DFT results

Task: estimate the LC-ωPBE-D3(BJ)/SMD//B3LYP-D4 result for the aqueous cleavage of the Si-O bond of Si(NHSiH3)2(OH)-OSiH3 (a cluster model of silicon oxynitride) by F⁻ (3 further explicit waters, etchant at 1 mol/L, associative path) (remark: this method missed its lab check; the change with temperature is unreliable).
Answer: log10 of the Eyring rate per bond in s⁻¹ (80 °C, 1 mol/L of etchant) -0.9

Task: estimate the LAK on r²SCAN geometries result for a metal with a share of the trapped electrons at an O vacancy holding one H (charge -1; with two electrons trapped on metals) in amorphous gallium zinc oxide with an atomic Ga:Zn ratio of 5:1 (remark: such values missed their lab check; a learned potential made the glass; most sites are probably less stable than at charge +1).
Answer: size of the quadrupole coupling C_Q of ⁷¹Ga (mean over 12 sites where that is Ga) 26.8 MHz, size of the quadrupole coupling C_Q of ⁷¹Ga (lowest of 12 sites where that is Ga) 13.8 MHz, size of the quadrupole coupling C_Q of ⁷¹Ga (highest of 12 sites where that is Ga) 38.9 MHz, scatter (1σ) of the size of the quadrupole coupling C_Q of ⁷¹Ga (over 12 sites where that is Ga) 7.1 MHz, size of the quadrupole coupling C_Q of ⁷¹Ga (mean over the 6 sites where it's bonded to 3 O) 31.7 MHz and size of the quadrupole coupling C_Q of ⁷¹Ga (mean over the 4 sites where it's bonded to 3 O and 1 H) 25.0 MHz